Simulation summary

When FeB-type HfSi in Pnma is calculated with a learned potential, quasi-harmonic to first order, on a structure that the potential relaxed and DFT didn't, the coefficient of linear thermal expansion parallel to c at 300 K (machine learning force field) is 6.5 10⁻⁶/K.